Computed values

Formula	Symmetry	Case	Theory	Remark	Result	expt.
BiSe2 (100)/CuInSe2 (110) heterointerface	-	-	r2SCAN+rVV10 with HSE06 band edges	-	barrier height for holes going from BiSe2 to CuInSe2 -0.47 eV; barrier height for electrons going from CuInSe2 to BiSe2 -0.46 eV	-
rock-salt lithium chloride	Fm-3m, cubic	-	LAK	-	longitudinal sound speed 5.63 km s⁻¹; S-wave velocity V_S 3.30 km s⁻¹; T_D 422 K	longitudinal speed of sound = 5.17 km/s (rock salt, 300 K, Hill average of measured single-crystal constants, ultrasonic pulse), transverse speed of sound = 3.108 km/s (rock salt, 300 K, Hill average of measured single-crystal constants, ultrasonic pulse), Debye temperature = 422 K
AgBiO5V	P-1, triclinic	-	r2SCAN shifted to the HSE06 gap	-	direct contribution to the absorption coefficient at 589 nm 48 per μm	-
BaCaO6Os	P312, trigonal	-	r²SCAN	-	osmium electric field gradient (V_zz) -1.35 ×10²¹ V/m²; asymmetry parameter of the electric field gradient at Os 0.00; absolute value of the nuclear quadrupole coupling constant of osmium 28.0 MHz; highest Os NQR frequency 14.0 MHz	-
ordered CuAlSe1.5S0.5	C2, monoclinic	-	r²SCAN	signs depend on the cell's orientation	bare electronic contribution to r63 -0.10 pm/V; bare electronic contribution to r52 -0.10 pm/V; bare electronic contribution to r43 0.04 pm/V; bare electronic contribution to r41 -0.10 pm/V; bare electronic contribution to r12 -0.25 pm/V; bare electronic contribution to r32 0.04 pm/V	-
Cu2MgSSe3Si	Cm, monoclinic	-	r²SCAN	-	single-axis rms displacement u_rms (Cu, 0 K) 0.054 Å; single-axis rms displacement u_rms (Mg, 0 K) 0.062 Å; single-axis rms displacement u_rms (Si, 0 K) 0.048 Å; single-axis rms displacement u_rms (Se, 0 K) 0.043 Å; single-axis rms displacement u_rms (S, 0 K) 0.051 Å	-
CrGaO6Ta	P42nm, tetragonal	-	r2SCAN+SOC	-	magneto-crystalline anisotropy energy density K_MCA 0.031 MJ/m³; anisotropy energy E_ani 0.018 meV per magnetic atom	-
Li2N4NpU	I-4m2, tetragonal	-	r²SCAN	-	magnetic moment 0.38 Bohr magnetons per atom	-
Ag3Br7Ir	Cm, monoclinic	193Ir Mössbauer resonance	r2SCAN+rVV10	-	Mössbauer quadrupole splitting of iridium 1.30 mm/s; iridium electric field gradient (V_zz) 8.42 ×10²¹ V/m²; asymmetry parameter of the electric field gradient at Ir 0.04	-
ordered Mg0.5Hg0.25Cd0.25Se	I-42m, tetragonal	-	r2SCAN+rVV10	-	absolute value of the nuclear quadrupole coupling constant of mercury 17.5 MHz; highest Hg NQR frequency 8.75 MHz	-
AsRhTi	F-43m, cubic	-	HSE06+SOC	-	undoped Seebeck coefficient at 900 K 395 μV K⁻¹	-
ClI8Pa2	C2/m, monoclinic	-	r2SCAN+rVV10 shifted to the HSE06 gap	-	direct absorption edge (α = 10 μm⁻¹) 1.08 eV	-
O6Sc2W	P321, trigonal	-	r²SCAN	-	electron effective mass including polaronic renormalisation 4.9 m0	-
NiGe (101)/PbCl2 (001) Schottky contact	-	-	r2SCAN+rVV10 with HSE06 band edges	this method failed a lab check: a barrier's change between two metals on one substrate	Φ_Bn 0.80 eV	-
Cmc21 Bi2SiO5(110) on Pnma YScO3(100)	-	-	r2SCAN+rVV10 with HSE06 band edges	this method missed its lab check	barrier height for electrons going from YScO3 to Bi2SiO5 -2.26 eV	-
EuIr3Ge7	R-3c	193Ir Mössbauer spectrum	r²SCAN	-	Mössbauer quadrupole splitting of iridium 1.40 mm/s; iridium electric field gradient (V_zz) 8.36 ×10²¹ V/m²; asymmetry parameter of the electric field gradient at Ir 0.72	-
AuBa4Bi2	R-3m, rhombohedral	197Au Mössbauer resonance	r2SCAN+rVV10	-	Mössbauer quadrupole splitting of gold -0.06 mm/s; gold electric field gradient (V_zz) -0.58 ×10²¹ V/m²; asymmetry parameter of the electric field gradient at Au 0.00	-
Sr2Hf3O8	C2/m	interstitial Hf	r2SCAN with HSE06 band edges	-	number of unpaired electrons in the -2 charge state 0.00	-
Bi4GeSe7	P-3m1, trigonal	conduction-band electrons	r2SCAN+SOC	The undoped crystal's own electrons and holes change the coefficient by 10 μV/K or more up to 10¹⁸ per cm³ at 300 K, up to 10¹⁹ at 600 K and up to 10¹⁹ at 900 K, and the second set's often at heavier doping and lower temperature too. Those values hang on the gap, and on giving electrons and holes the same relaxation time. r2SCAN usually makes a gap too narrow. HSE06 gives these bands a gap of 0.23 eV	maximum PF/τ at 900 K 13 ×10¹⁰ W/(m K² s)	-
ScAlN2	Pmc21	Fe on Sc's site	r2SCAN with HSE06 band edges	-	triple donor level (3+/2+) above E_v 0.08 eV	-
Au6GeSn12	R-3, rhombohedral	-	r²SCAN	-	absolute value of the nuclear quadrupole coupling constant of germanium 2.10 MHz; highest Ge NQR frequency 0.349 MHz	-
AsBi3Te6	R3m, rhombohedral	conduction-band electrons	r2SCAN+SOC	The undoped crystal's own electrons and holes change the coefficient by 10 μV/K or more up to 10¹⁹ per cm³ at 300 K, up to 10¹⁹ at 600 K and up to 10²⁰ at 900 K, and the second set's often at heavier doping and lower temperature too. Those values, of which some even have their sign reversed, hang on the gap, and on giving electrons and holes the same relaxation time. r2SCAN usually makes a gap too narrow. HSE06 gives these bands a gap of 0.07 eV	maximum power factor divided by relaxation time at 600 K with a Seebeck coefficient magnitude of at least 100 μV/K 9.9 ×10¹⁰ W/(m K² s); maximum power factor divided by relaxation time at 900 K with a Seebeck coefficient magnitude of at least 100 μV/K 16 ×10¹⁰ W/(m K² s)	-
Nb4AuC2S	P-6m2	-	r²SCAN	-	gold electric field gradient (V_zz) -32.8 ×10²¹ V/m²; asymmetry parameter of the electric field gradient at Au 0.00; absolute value of the nuclear quadrupole coupling constant of gold 433 MHz; highest Au NQR frequency 217 MHz; carbon electric field gradient (V_zz) 0.23 ×10²¹ V/m²	-
dicalcium diborate	P212121, orthorhombic	free holes	r2SCAN+SOC	The holes are so heavy that they may hop rather than move in bands, which the calculation assumes	maximum PF/τ at 300 K 5.8 ×10¹⁰ W/(m K² s); maximum PF/τ at 600 K 7.9 ×10¹⁰ W/(m K² s); maximum PF/τ at 900 K 9.0 ×10¹⁰ W/(m K² s)	-
Ga3La3Si	Imm2, orthorhombic	-	r²SCAN	-	silicon electric field gradient (V_zz) -2.08 ×10²¹ V/m²; asymmetry parameter of the electric field gradient at Si 0.30	-
SrIn2O4 (001)/CaPtO3 (001) interface	-	-	r2SCAN+rVV10	-	W_sep 3.00 J m⁻²; shortest distance across the interface 1.99 Å; interface dipole barrier -2.04 eV	-
R-3 Mo3Te4(01-12) on C2/m BiSe2(100)	-	-	r2SCAN+rVV10 with HSE06 band edges	this method failed a lab check: a barrier's change between two metals on one substrate	Φ_Bn 0.04 eV; Φ_Bp 0.66 eV	-
Hf2ZrPt	P4/mmm	-	r²SCAN	-	hafnium electric field gradient (V_zz) 7.16 ×10²¹ V/m²; absolute value of the nuclear quadrupole coupling constant of hafnium 584 MHz; highest Hf NQR frequency 125 MHz	-
FeNiRhV	Pmmm, orthorhombic	-	r2SCAN+SOC	-	Ni orbital moment for magnetization along the b axis 0.021 Bohr magnetons; Rh orbital moment for magnetization along the b axis 0.027 Bohr magnetons	-
FePtTe4	P2/m, monoclinic	-	r2SCAN+rVV10	-	⟨q_Bader⟩(Fe) 0.48 e; ⟨q_Bader⟩(Pt) -0.44 e; ⟨q_Bader⟩(Te) -0.01 e	-
CoGa3Ti4	P4/mmm, tetragonal	-	r2SCAN+SOC	-	magneto-crystalline anisotropy energy density K_MCA 0.0078 MJ/m³; anisotropy energy E_ani 0.0058 meV per magnetic atom	-
Co2NbY2	Immm, orthorhombic	-	r2SCAN+SOC	-	magneto-crystalline anisotropy energy density K_MCA 0.33 MJ/m³; anisotropy energy E_ani 0.10 meV per magnetic atom	-